According to PBEsol (partly with r2SCAN force constants) + T-matrix and Boltzmann transport, Ta_Si in 4H-SiC in P63mc (4H polytype, quasicubic silicon site, +1 charge state, defect density 1 × 10²⁰ cm⁻³, relaxation time approximation at 300 K without phonon-electron scattering) (remark: the same calculation in r2SCAN missed its lab check on dopants that give free carriers; the defect's scattering is probably a little low; from a small supercell, whose images affect the defect strongly) has an upper cutoff frequency for 50% of the cumulative phonon thermal conductivity of 5.6 THz and a mean free path below which phonons carry 50% of the heat of 94 nm.